First-principles data

Q: What does DFT (PBEsol) give for ordered Cs₀.₅Rb₀.₅LiSe (space group P4mm, no. 99)?
A: The static dielectric constant ε_0 is 8.9.

Task: estimate the hybrid DFT (HSE06) result for ordered K₀.₅Na₀.₅AuTe (space group Amm2, no. 38).
Answer: volume 35.0 Å³/atom

Task: estimate the PET-OMat-S (machine-learned potential) result for BeCd₂Se₃ (space group Cc, no. 9).
Answer: modulus of rigidity (Hill average) 22.91 GPa, Hill-averaged Young's modulus 59.89 GPa, Hill-averaged Poisson ratio 0.307, longitudinal acoustic velocity (polycrystalline average) 3.966 km s⁻¹, transverse sound velocity v_t of the polycrystalline aggregate 2.093 km s⁻¹ and Debye characteristic temperature from elastic data 238.5 K

Task: estimate the DD-PBE0 result for LiNa2BiBr6 (space group R3).
Answer: theoretical direct band gap 5.388 eV

Q: What does optB88-vdW give for ordered Mg₀.₂₅Cd₀.₇₅Se₀.₂₅Te₀.₇₅ (space group Pm, no. 6)?
A: The electron band mass is 0.08 m_0.

Q: What does DFT (r2SCAN) give for Hf₄N (space group Pm-3m, no. 221) (-0.75% uniaxial strain along [001])?
A: The density ρ is 13.32 g cm⁻³, the nearest-neighbor distance averaged over all atoms is 2.429 angstrom, the shortest N–X distance (X in the first shell) is 2.232 angstrom, the longest N–X distance (X = first-shell neighbor) is 2.255 angstrom and the mean transverse strain ε_trans is 0.237 %.

Q: What does DFT (r2SCAN) give for KMnTe₂ (space group I-4m2, no. 119) (remark: doubtful: it relaxed to a cell whose proportions differ from the given one's by over 8%)?
A: The volume is 33.7 Å³/atom.

Q: What does BEEF-vdW give for Sn₃STe₅ (space group P3m1, no. 156)?
A: The near-Fermi-level density of states (DOS, window half-width ≈ 0.2 eV) is 0.605 states/eV per atom.